DFT results

Crystal & Symmetry & Theory & Remark & Result & observed \\
\hline
Mo(110) on MgF2(100) (rutile structure) & - & r²SCAN+rVV10 & - & equilibrium interface separation d$_{eq}$ 2.16 angstrom & - \\
BAs(110) (F$\bar{4}$3m) deposited on SiO$_{2}$(01$\bar{1}$1) (P3$_{2}$21) & - & r²SCAN+rVV10 & - & interface separation energy 0.820 J/m^2; minimum distance across the interface d$_{min}$ 1.37 angstrom; interfacial dipole shift -0.0449 eV & - \\
B-type Sc2O3 & C2/m & DFT-r2SCAN & - & enthalpy of formation -3.79 eV per atom & Sc2O3 (C-type, Ia-3): formation enthalpy = -1906 kJ/mol, or -3.951 eV/atom \\
Au(110) (Fm$\bar{3}$m)/NdScO$_{3}$(100) (Pnma) stack, lattice match 2 & - & r²SCAN+rVV10 with HSE06 band edges & this method failed a lab check: a barrier's change between two metals on one substrate; 4f levels left out & Schottky barrier Φ$_{n}$ 3.29 eV; Schottky barrier Φ$_{p}$ 2.83 eV & - \\
Si/Si$_{0.875}$Sn$_{0.125}$ heterojunction on Si$_{0.25}$Ge$_{0.75}$(110) & - & HSE06 + spin-orbit coupling & - & conduction band offset of the second layer with respect to the first layer 0.108 eV; valence band offset of the first layer with respect to the second layer -0.172 eV; calculated band gap of the first layer 0.909 eV; calculated band gap of the second layer 0.845 eV & - \\
KGdThTe6 & Amm2 & DFT-r2SCAN & - & enthalpy of formation -1.23 eV per atom & - \\
Im-3m Na(100) on P63/mmc Cr2AlC(10-10) & - & r²SCAN+rVV10 & - & interface separation energy 1.04 J/m^2; minimum distance across the interface d$_{min}$ 2.47 angstrom; junction contact potential -1.78 eV & - \\
2D heterostructure InSe/PtSeS & - & r²SCAN+rVV10 with HSE06 band edges & this method failed a lab check: barrier for holes & valence band offset of the bottom layer with respect to the top layer -0.305 eV & - \\
NaTlO$_{2}$(10$\bar{1}$1) (R$\bar{3}$m) deposited on Si(111) (Fd$\bar{3}$m), lattice match 2 & - & r²SCAN+rVV10 & - & interface separation energy 3.23 J/m^2; minimum distance across the interface d$_{min}$ 1.62 angstrom; interfacial dipole shift -1.50 eV & - \\
In0.5Ga0.5P/In0.5Al0.25Ga0.25As0.25P0.75 on GaAs(001) & - & HSE06 + spin-orbit coupling & - & conduction band offset of the second layer with respect to the first layer 0.0323 eV; valence band offset of the first layer with respect to the second layer -0.0713 eV; calculated band gap of the first layer 1.94 eV; calculated band gap of the second layer 1.90 eV & - \\
ScAl$_{3}$(100) (Pm$\bar{3}$m) deposited on Y$_{2}$SiO$_{5}$(10$\bar{1}$) (C2/c) & - & r²SCAN+rVV10 & this method failed a lab check: work of separation & interface separation energy 1.05 J/m^2 & - \\
ZrSi$_{2}$(010) (Cmcm) deposited on InAs(110) (F$\bar{4}$3m) & - & r²SCAN+rVV10 & - & minimum distance across the interface d$_{min}$ 2.58 angstrom; interfacial dipole shift -1.19 eV & - \\
Fm-3m NiO(100) on Fm-3m MgO(100) & - & r²SCAN+rVV10 with HSE06 band edges & - & valence band offset of the film with respect to the substrate 1.22 eV; conduction band offset of the film with respect to the substrate -0.840 eV & - \\
Fd-3m Lu2Sn2O7(110) on F-43m InP(110) & - & r²SCAN+rVV10 with HSE06 band edges & - & valence band offset of the film with respect to the substrate -2.37 eV; conduction band offset of the film with respect to the substrate 0.696 eV & - \\
Ta$_{2}$Ni(211) (I4/mcm) deposited on InSb(110) (F$\bar{4}$3m) & - & r²SCAN+rVV10 & - & minimum distance across the interface d$_{min}$ 2.51 angstrom; interfacial dipole shift 0.298 eV & - \\
Zn0.9375Cd0.0625Se/Zn0.5Cd0.5S on GaAs(110) & - & HSE06 + spin-orbit coupling & - & conduction band offset of the second layer with respect to the first layer -0.320 eV; valence band offset of the first layer with respect to the second layer 0.628 eV; calculated band gap of the first layer 2.23 eV; calculated band gap of the second layer 2.54 eV & - \\
SrAgP(0001) (P6$_{3}$/mmc) deposited on Li$_{3}$P(10$\bar{1}$0) (P6$_{3}$/mmc) & - & r²SCAN+rVV10 & - & interface separation energy 1.10 J/m^2; minimum distance across the interface d$_{min}$ 2.46 angstrom; interfacial dipole shift 0.224 eV & - \\
Mn$_{2}$Au(001) (I4/mmm) deposited on SiC(110) (F$\bar{4}$3m) & - & r²SCAN+rVV10 & - & minimum distance across the interface d$_{min}$ 1.98 angstrom; interfacial dipole shift -1.22 eV & - \\
W(100) (Pm$\bar{3}$n) deposited on YSe(100) (Fm$\bar{3}$m) & - & r²SCAN+rVV10 & - & interface separation energy 2.28 J/m^2; minimum distance across the interface d$_{min}$ 2.59 angstrom; junction contact potential 2.28 eV & - \\
SrF$_{2}$(111) (Fm$\bar{3}$m) deposited on Rb$_{2}$PtS$_{2}$(011) (Immm) & - & r²SCAN+rVV10 & - & interface separation energy 0.309 J/m^2; minimum distance across the interface d$_{min}$ 2.71 angstrom; interfacial dipole shift 0.577 eV & - \\
Na(110) (Im$\bar{3}$m) deposited on AlInN$_{2}$(010) (Pmc2$_{1}$) [wurtzite (10-10)] & - & r²SCAN+rVV10 & this method failed a lab check: work of separation & interface separation energy 1.37 J/m^2 & - \\
NaCl(100) (Fm$\bar{3}$m) deposited on WS$_{2}$(0001) (P6$_{3}$/mmc) & - & r²SCAN+rVV10 & - & interface separation energy 0.244 J/m^2; minimum distance across the interface d$_{min}$ 3.47 angstrom; interfacial dipole shift -0.0698 eV & - \\
interface between ZrO$_{2}$ and GaN & - & DFT-r2SCAN & a learned potential made the glass & insulator density 5.26 g/cm^3; electronic contribution to the insulator's dielectric constant 4.53 & - \\
amorphous Ho0.6Si0.4O1.7 on 4H-SiC & - & dielectric-dependent PBE0 & a learned potential made the glass; 4f levels left out & calculated electronic band gap of the insulating layer 6.79 eV & - \\